{"formula": "hexagonal NiVSb", "sg": "P6_3/mmc, #194", "xc": "GGA-PBEsol", "energy of formation [eV per atom]": -0.13}
{"formula": "orthorhombic Bi2TiSb", "sg": "Cmc2_1, #36", "xc": "r²SCAN", "energy of formation [eV per atom]": -0.08}
{"formula": "monoclinic Si2H2Cl4", "sg": "P2_1/c, #14", "xc": "HSE", "remark": "doubtful: it includes the strain energy of another functional's geometry", "energy of formation [eV per atom]": -0.81}
{"formula": "FeRh2Ga3", "sg": "P4/mmm", "xc": "r²SCAN", "energy of formation [eV per atom]": -0.44}